Calculated properties

a mean-field microkinetic model on r²SCAN+rVV10//rev-vdW-DF2 (worse than guessing on published processes) run on Ru(dmpd)2/purge/O2/purge cycle for thermal ALD of Ru on Ru(10-11), doses: 10 Pa for 2 s then 100 Pa for 10 s, with 5 s purges, dmpd: 2,4-dimethylpentadienyl (remark: this model missed its lab check; the model has no sink for the precursor's carbon, so any that stays limits growth; saturation is unsure, as dense layers rebuild the surface; self-limited growth) finished: net growth per cycle (GPC) of Ru at 300 °C = 1.4 atoms/nm², net growth per cycle (GPC) of Ru at 400 °C = 1.6 atoms/nm²